Calculated properties

compound, symmetry, functional, result
Br2Cl2Cs2Pd, No. 65, r2SCAN+rVV10, electron effective mass along the a axis 0.70 m_e; electron effective mass along [010] 0.95 m_e; electron mass parallel to the c-axis 39 m_e
Ca2MgPbTe4, No. 10, r2SCAN+rVV10, electron mass 3° off the a-axis 0.24 m_e; electron effective mass along [010] 0.40 m_e; electron m* at 3° relative to the a–b plane normal 0.61 m_e
BeSe4Zn3, No. 121, r²SCAN, electron mass m* in the basal (ab) plane 0.17 m_e; electron mass parallel to the c-axis 0.18 m_e
Fr3H5Pd, No. 127, r²SCAN, electron mass m* in the basal (ab) plane 0.92 m_e; electron mass parallel to the c-axis 0.68 m_e
NaO8PuW2, No. 82, r²SCAN, electron mass m* in the basal (ab) plane 14 m_e
BaSrZn2F8, I-4, r²SCAN, electron mass m* in the basal (ab) plane 0.57 m_e; electron mass parallel to the c-axis 0.58 m_e
C26H31NO3, No. 1, r2SCAN+rVV10, electron mass 2° off the a-axis 1.8 m_e; conduction-band effective mass at 15° from [01−1] 24 m_e; conduction-band effective mass at 10° from [011] 46 m_e
MnO6SbV, No. 60, r2SCAN+U, electron mass parallel to the c-axis 1.1 m_e; electron effective mass along the a axis 1.5 m_e; electron effective mass along [010] 2.1 m_e
FMoO4Tb, No. 14, r²SCAN, electron mass 4° off the a-axis 2.4 m_e; electron m* at 4° relative to the a–b plane normal 2.8 m_e; electron effective mass along [010] 26 m_e
silver(I) arsenate (Ag3AsO4), No. 15, r²SCAN, electron m* at 10° relative to the a–b plane normal 0.31 m_e; electron effective mass along [010] 0.57 m_e; electron mass 10° off the a-axis 0.98 m_e
KBiIF3, C2/m, r²SCAN, electron effective mass along [010] 0.59 m_e; electron m* at 9° relative to the a–b plane normal 2.2 m_e; electron mass 9° off the a-axis 3.2 m_e
titanium oxysulfate (TiO(SO4)), No. 15, r²SCAN, me* (2° from a*) 1.4 m_e; electron mass 2° off the c-axis 22 m_e
C11H15N3O5, P-1, r2SCAN+rVV10, electron effective mass along the a axis 1.6 m_e; effective mass of electrons (12° from the normal to the a–c plane) 38 m_e
CuLaP2Zn, No. 156, r²SCAN, electron mass m* in the basal (ab) plane 0.43 m_e; electron mass parallel to the c-axis 0.27 m_e
lithium beryllium silicate (Li2BeSiO4), No. 7, r²SCAN, electron mass 5° off the a-axis 0.57 m_e; electron effective mass along [010] 0.58 m_e; electron m* at 5° relative to the a–b plane normal 0.59 m_e
CeNa2SbSe4, No. 10, r2SCAN+rVV10, electron effective mass along [010] 0.18 m_e; electron effective mass along the a axis 0.46 m_e; out-of-plane (⊥ ab) electron effective mass m* 0.81 m_e
ScAlO3 perovskite, Pnma, r²SCAN, electron effective mass along the a axis 2.2 m_e; electron mass parallel to the c-axis 2.9 m_e; electron effective mass along [010] 43 m_e
In2LiPaSe4, No. 10, r2SCAN+rVV10, conduction-band effective mass at 5° from [101] 2.1 m_e; electron effective mass along [010] 3.6 m_e; conduction-band effective mass at 15° from [10−1] 9.7 m_e
GdMo4Na5O16, No. 88, r²SCAN, electron mass m* in the basal (ab) plane 4.5 m_e; electron mass parallel to the c-axis 8.3 m_e
Cl7Cs2Pb2Rb, No. 139, r2SCAN+rVV10, electron mass m* in the basal (ab) plane 0.29 m_e; electron mass parallel to the c-axis 6.4 m_e
C8H10KNO6S, No. 2, r2SCAN+rVV10, conduction-band effective mass at 15° from [110] 2.5 m_e; conduction-band effective mass at 16° from [1−10] 6.8 m_e; out-of-plane (⊥ ab) electron effective mass m* 37 m_e
F8KMoSn2, No. 2, r2SCAN+U, electron m* at 7° relative to the a–b plane normal 0.40 m_e; electron mass 12° off the a-axis 2.5 m_e; effective mass of electrons (11° from the normal to the a–c plane) 2.7 m_e
Al2CuO12Se4, No. 14, r2SCAN+rVV10, electron effective mass along [010] 44 m_e
CsH5Rb2Zn, No. 140, r²SCAN, electron mass m* in the basal (ab) plane 0.78 m_e; electron mass parallel to the c-axis 0.59 m_e